[MACE-MPA-0 (machine-learned potential)] Co5PdNi (Cm), +2% biaxial strain in the (001) plane: energy relative to the unstrained cell = 7.862 meV/atom, mean in-plane stress, positive in tension = 5.057 GPa
[PBE+D3(BJ)] ordered W0.5Mo0.5CO (Cm, monoclinic), -1% uniaxial deformation along [010]: lattice constant a = 12.39 Å, lattice constant b = 2.779 Å, lattice constant c = 3.753 Å, density = 8.633 g/cm³, mean distance to the nearest neighbour = 1.624 Å, shortest distance from W to its first shell of neighbours = 2.088 Å